First-principles data

We ran HSE06 hybrid DFT on GeSY (100) (space group I4/mmm, no. 139) (5.6 Å film) and found that its work function is 4.13 eV.
We ran rVV10 on a sheet of MnRuSe2 (space group P-4m2) (4 layers) and found that its average nearest-neighbor distance ⟨d_NN⟩ is 2.468 Å, its out-of-plane distance between the outermost atoms is 20.23 Å and its average interlayer distance d is 5.700 Å.
When a (001) film of BiAlO3 (about 10 Å thick (on the ordered crystal's own axes), with Y for the outermost Bi) is calculated with HSE06 hybrid DFT, the conduction band minimum below the vacuum level is 2.26 eV.
We ran HSE06 hybrid DFT on AgCu2Mg (100) (space group I4/mmm, no. 139) (9.6 Å film) and found that its calculated E_gap is 0.00 eV.
We ran HISS on Pd substituting for Ni (next to 4 Co and 4 Ni) in Y2Co5Ni5 (space group Pmmm) (1 in 10) (remark: doubtful: the cells may be in different spin or electronic states, so their differences needn't come from the stated change) and found that its density of states within about 0.4 eV of the Fermi energy is 0.269 states/eV per atom, its DOS spin polarization near E_F is -2.74 %, its M_tot per cell is 23.17 Bohr magnetons and its maximum site-projected spin moment is 2.149 Bohr magnetons.
When an ultrathin sheet of C3N2H4I (space group C2/m, no. 12) (2 layers) is calculated with r2SCAN+D3(BJ), the conduction band minimum below the vacuum level is 2.90 eV.
We ran M06 on a neutral Zn antisite on the Te site (next to 3 Mg and 1 Zn) in MgSeTe2Zn2 (space group P3m1, no. 156) (24-atom cell) (remark: doubtful) and found that its calculated largest E_g near the Fermi energy is 1.008 eV and its calculated electronic gap between occupied and empty levels is 1.008 eV.
We ran r2SCAN meta-GGA on AuC2Cr4Ge (space group P-6m2, no. 187) and found that its unit-cell parameter a is 2.898 Å and its unit-cell parameter c is 12.46 Å.